Calculated properties

r2SCAN+rVV10 gives CdC6H6O6N2·5H2O [C2/c] a magnetic moment of 0.0 μB/atom.
r²SCAN predicts that PbNb15N20 [Cm] has a magnetic moment of 0.0 μB/atom.